Calculated properties

compound  system  method  remark  result
Si3N4 on Si(001)  mean line of the regular N atoms inside the amorphous Si3N4 in a stack  r²SCAN ΔSCF on HSE06 geometries  one small model of the interface  N 1s binding energy relative to the Si valence band maximum, calibrated to one experimental peak 397.53 eV
a-HfO2/a-SiO2 MIM structure (TiN(001) electrodes, added O dose of 1.7 × 10¹⁴ atoms/cm²)  added N atom (bonded to 1 Ti at 1.88 Å and 2 Hf at 2.10 to 2.12 Å; 2.1 Å into the amorphous HfO2 from the electrode's outer plane) at interstitial N (2.1 Å into the amorphous HfO2 from the electrode's outer plane) in a stack  r²SCAN ΔSCF  atoms' shifts narrowly missed their lab check; one small model of the interface; includes a wider rearrangement of the stack  EB(N 1s) relative to EF, calibrated to one measured peak 395.96 eV; ΔBE of N 1s (reference: mean line inside the electrode, defect absent) -1.21 eV
clean TiN(100) slab  surface N atom (bonded to 5 Ti, and to Ru of the adsorbate; 0.2 Å below the adsorbate-free surface's top heavy atom) beside the adsorbed product of the step RuCp2 → Ru(C5H5)* + C5H5*, surface coverage 0.86 nm⁻²  PBEsol ΔSCF on r²SCAN+rVV10 geometries  its lab check passed, but had no case like this; the product may have lower forms  EB(N 1s) (EF = 0, calibrated to one experimental line) 397.91 eV; N 1s relative binding energy (substrate line set to zero) 0.47 eV
am-SiO2 with a surface OH concentration of 4.1 per nm²  N atom (in a molecule with no bond to the surface; bonded to 2 C and Ta; one of 4 alike) of intact adsorbed Ta(NMe2)5, surface coverage 0.69 nm⁻²  HSE06 ΔSCF on r²SCAN+rVV10 geometries  its lab check passed, but had no case like this; one small patch, and a learned potential made the glass; the surface is metastable, as it has a lower form; at best metastable, as a reacted form is lower  N 1s core-level binding energy (CLBE, from the surface's pre-adsorption vacuum level, aligned to one measured peak) 402.78 eV
H–Si(100)(2×1) with one Si–H bond per dimer atom  N atom (in C6H18N3Sn; bonded to 2 C and Sn; one of 3 alike) of reacted Sn(NMe2)4 (split into C6H18N3Sn (on Si) and C2H6N (on Si)), surface coverage 0.85 nm⁻²  r²SCAN ΔSCF on r²SCAN+rVV10 geometries  its lab check passed, but had no case like this; other products may be lower  N 1s core-level binding energy (CLBE, from the surface's pre-adsorption vacuum level, aligned to one measured peak) 402.29 eV
adsorbate-free cubic-phase TaN(100) with structural distortion  N atom (bonded to N and O, and to Ta of the surface) of intact adsorbed N2O, surface coverage 0.65 nm⁻²  PBEsol ΔSCF on r²SCAN+rVV10 geometries  its lab check passed, but had no case like this; the thin slab distorts; the surface is metastable, as it has a lower form; the slab is probably too thin, so it may be 0.4 eV off; at best metastable, as a reacted form is lower  EB(N 1s) (EF = 0, calibrated to one experimental line) 399.64 eV; N 1s relative binding energy (substrate line set to zero) 1.00 eV
m-phase ZrO2(010) film between TiN(001) contacts with 5.5 added oxygen atoms per square nanometer  added N atom (bonded to 1 N at 1.37 Å, 2 Ti at 1.97 to 1.98 Å and 1 Zr at 2.31 Å; 0.7 Å outside the electrode's outer plane) at interstitial N (0.7 Å outside the electrode's outer plane) in a stack  LAK ΔSCF on r²SCAN geometries  atoms' shifts narrowly missed their lab check; one small model of the interface; includes a wider rearrangement of the stack  EB(N 1s) relative to EF, calibrated to one measured peak 397.24 eV; ΔBE of N 1s (reference: mean line inside the electrode, defect absent) 0.13 eV
hydroxyl-covered monoclinic HfO2(-111) with OH densities of 2.3 nm⁻² (terminal) and 2.3 nm⁻² (bridging)  N atom (bonded to 2 C and Hf, and to Hf of the surface) of intact adsorbed HfCp(NMe2)3, surface coverage 0.76 nm⁻²  HSE06 ΔSCF on r²SCAN+rVV10 geometries  its lab check passed, but had no case like this  N 1s core-level binding energy (CLBE, from the surface's pre-adsorption vacuum level, aligned to one measured peak) 403.62 eV